DFT results

crystal	space group	theory	result
orthorhombic O7 Tc1 Y3	No. 20	r2SCAN meta-GGA	mean Bader charge (Y) 2.25 e; mean Bader charge (Tc) 2.38 e; mean Bader charge (O) -1.30 e
cubic F12 Fr3 Pb4	No. 229	r2SCAN meta-GGA	energy of formation -2.59 eV/atom
tetragonal As4 Ir3 Ni1 Sr2	No. 115	r2SCAN meta-GGA	interband ε2 (0.5 eV) 61; interband ε2 (0.75 eV) 49; interband ε2 (1 eV) 30; interband ε2 (1.25 eV) 25; interband ε2 (1.5 eV) 19; interband ε2 (2 eV) 9.7
monoclinic Al1 Cu2 S1 Se2	No. 9	r2SCAN meta-GGA	electrons per atom (filled shells, Cu 3d) 9.6; band centre from the Fermi level (filled shells, Cu 3d) -2.13 eV; electrons per atom (filled shells, Al 3p) 1.7; electrons per atom (filled shells, Se 4p) 4.7; band centre from the Fermi level (filled shells, Se 4p) -3.39 eV; electrons per atom (filled shells, S 3p) 4.9